According to r2SCAN+rVV10, CuPt-ordered In2AsP (R3m) has a distance to the next valence band of 0.00 eV.

At the r2SCAN level, Ca1 H6 Na4 (Cmcm) shows an electron density of states mass of 0.85 m_e, an effective density of conduction states at 300 K of 2e+19 per cm³, a distance to the next conduction band of 0.00 eV, a hole mass of 2.9 m_e, a hole density of states mass of 6.6 m_e and an effective density of valence states at 300 K of 4.3e+20 per cm³.

At the r2SCAN level, hollandite-type KIr4O8 (C2/m) shows a states at the Fermi level of 0.28 per eV per atom.

At the r2SCAN+rVV10 level, Br8 K2 Np1 Pu1 (P-1) shows an energy above hull of 94 meV/atom, a cohesive energy of 3.76 eV/atom, a density of 4.46 g/cm³ and a formation energy with spin-orbit coupling of -1.865 eV/atom.

At the r2SCAN level, Ca2 O4 Rh1 (Pbam) shows an electrons per atom (filled shells, Rh 4d) of 7.0, a band centre from the Fermi level (filled shells, Rh 4d) of -3.23 eV, an electrons per atom (filled shells, O 2p) of 5.1 and a band centre from the Fermi level (filled shells, O 2p) of -3.27 eV.

According to r2SCAN+U shifted to the HSE06 gap, Li5 Mn6 O12 (P1) has a refractive index at long wavelengths of 2.11, an electronic permittivity of 4.45, a refractive index at 589 nm of 2.19, a birefringence at long wavelengths of 0.382, a birefringence at 589 nm of 0.439 and a Abbe number of 16.

According to r2SCAN+rVV10, Cs2 H12 N6 Sn1 (P-3) has a mean Bader charge (Cs) of 0.85 e, a mean Bader charge (Sn) of 2.29 e, a mean Bader charge (N) of -1.30 e and a mean Bader charge (H) of 0.32 e.

At the r2SCAN+U level, BaCu4O4 (P4/nbm) shows a plasma frequency of 1.01 eV, a rms Fermi velocity of 1.35 ×10⁵ m/s, a resistivity times mean free path of 72.4 ×10⁻¹⁶ Ω m², a lowest plasma frequency of 0.67 eV, a highest plasma frequency of 1.14 eV and a resistivity times mean free path along best axis of 58.9 ×10⁻¹⁶ Ω m².